DFT results

At the DFT-r2SCAN level, a neutral Ca-on-Pt antisite in Ca2PtNiN in P4/mmm (30-atom cell) shows a mean outward shift of the defect site's first shell of neighbours of 0.216 Å and a largest shift of a host atom of 0.316 Å. According to DFT-r2SCAN, a neutral vacancy on the nickel sublattice in Pd₂Ni in I4/mmm (27-atom host supercell) has a mean outward shift of the defect site's first shell of neighbours of -0.025 Å and a largest shift of a host atom of 0.067 Å. At the DFT-r2SCAN level, a neutral Ni vacancy (next to 4 Ni and 8 Pt) in Fe2Pt5Ni5 in C2/m (36-atom cell) shows a mean outward shift of the defect site's first shell of neighbours of -0.008 Å and a largest shift of a host atom of 0.032 Å. According to r2SCAN+D3(BJ), a neutral Ta-on-Nb antisite (site 2 of 2) in TaNb2MoS8 in Cm (24-atom cell) has a mean outward shift of the defect site's first shell of neighbours of -0.008 Å and a largest shift of a host atom of 0.009 Å. At the DFT-r2SCAN level, a neutral vacancy on the cadmium sublattice in FrCdCl₃ in Pm-3m (40-atom host supercell) shows a mean outward shift of the defect site's first shell of neighbours of 0.187 Å and a largest shift of a host atom of 0.187 Å. According to DFT-r2SCAN, a neutral vacancy on the germanium sublattice (next to 5 Ge, 3 Mo and 2 Ti) in TiMoGe₄ in C2/m (36-atom host supercell) has a mean outward shift of the defect site's first shell of neighbours of -0.047 Å and a largest shift of a host atom of 0.282 Å. According to DFT-r2SCAN, a neutral Ta-on-V antisite in ZrTaV2Ge2 in P4mm (24-atom cell) has a mean outward shift of the defect site's first shell of neighbours of 0.055 Å and a largest shift of a host atom of 0.064 Å. According to DFT-r2SCAN, a neutral vacancy on the sodium sublattice (site 2 of 2) in sodium manganese silicate in Pc (32-atom host supercell) has a mean outward shift of the defect site's first shell of neighbours of 0.154 Å and a largest shift of a host atom of 0.251 Å. According to DFT-r2SCAN, a neutral vacancy on the titanium sublattice (6-fold site) in Ti₄SnN₂O in P-6m2 (32-atom host supercell) has a mean outward shift of the defect site's first shell of neighbours of 0.090 Å and a largest shift of a host atom of 0.152 Å. According to DFT-PBEsol, neutral cobalt on the magnesium site in MgCoNi₂C in P4/mmm (30-atom host supercell) has a mean outward shift of the defect site's first shell of neighbours of -0.107 Å and a largest shift of a host atom of 0.182 Å. According to DFT-PBEsol, a neutral Se-on-Ag antisite in Ag2CoSn3Se8 in R-3m (28-atom cell) has a mean outward shift of the defect site's first shell of neighbours of -0.030 Å and a largest shift of a host atom of 0.155 Å. At the DFT-r2SCAN level, a neutral vacancy on the oxygen sublattice (2-fold site) in thallium aluminum molybdate in P-3m1 (36-atom host supercell) shows a mean outward shift of the defect site's first shell of neighbours of 0.167 Å and a largest shift of a host atom of 0.282 Å. At the DFT-r2SCAN level, a neutral vacancy on the silicon sublattice (site 1 of 2) in SnSi₃O₈ in C2 (24-atom host supercell) shows a mean outward shift of the defect site's first shell of neighbours of -0.229 Å and a largest shift of a host atom of 0.591 Å. According to DFT-PBEsol, a neutral vacancy on the tellurium sublattice (next to 4 Cd) in Cd₄ZnTe₅ in I-4 (30-atom host supercell) has a mean outward shift of the defect site's first shell of neighbours of -0.421 Å and a largest shift of a host atom of 0.855 Å. At the DFT-r2SCAN level, a neutral vacancy on the carbon sublattice (site 5 of 7) in Hf₃TaNb₃C₇ in Cm (42-atom host supercell) shows a mean outward shift of the defect site's first shell of neighbours of 0.119 Å and a largest shift of a host atom of 0.164 Å. According to DFT-PBEsol, a neutral vacancy on the tellurium sublattice (next to 3 Cu and 1 V) in Cu₆TaVTe₈ in P-4m2 (32-atom host supercell) has a mean outward shift of the defect site's first shell of neighbours of -0.442 Å and a largest shift of a host atom of 0.729 Å. According to DFT-r2SCAN, a neutral vacancy on the selenium sublattice (next to 3 Cu and 1 Pd) in PdCu₂Se₄ in Imma (28-atom host supercell) has a mean outward shift of the defect site's first shell of neighbours of 0.243 Å and a largest shift of a host atom of 0.552 Å. At the DFT-r2SCAN level, a neutral Pt vacancy in RhPt2Zn in I4/mmm (32-atom cell) shows a mean outward shift of the defect site's first shell of neighbours of -0.050 Å and a largest shift of a host atom of 0.082 Å. According to DFT-r2SCAN, neutral aluminum on the barium site in BaAu₂GaAl in I-4m2 (25-atom host supercell) has a mean outward shift of the defect site's first shell of neighbours of 0.005 Å and a largest shift of a host atom of 0.445 Å. At the DFT-r2SCAN level, a neutral Zn-on-Ge antisite (site 1 of 2) in Zn3In2Ge3N8 in Cmm2 (32-atom cell) shows a mean outward shift of the defect site's first shell of neighbours of 0.121 Å and a largest shift of a host atom of 0.142 Å. At the r2SCAN+D3(BJ) level, neutral antimony on the iodine site in antimony sulfoiodide in C2/m (36-atom host supercell) shows a mean outward shift of the defect site's first shell of neighbours of -0.005 Å and a largest shift of a host atom of 0.486 Å. At the DFT-r2SCAN level, neutral manganese on the scandium site in ScMnPt₂ in P4/mmm (32-atom host supercell) shows a mean outward shift of the defect site's first shell of neighbours of -0.021 Å and a largest shift of a host atom of 0.037 Å. According to DFT-r2SCAN, a neutral vacancy on the hafnium sublattice in MgHfNi₂Bi₂ in Fdd2 (24-atom host supercell) has a mean outward shift of the defect site's first shell of neighbours of 0.138 Å and a largest shift of a host atom of 0.152 Å. According to DFT-r2SCAN, a neutral vacancy on the zirconium sublattice (next to 6 N) in Zr₇C₂N₅ in P-1 (28-atom host supercell) has a mean outward shift of the defect site's first shell of neighbours of 0.132 Å and a largest shift of a host atom of 0.145 Å.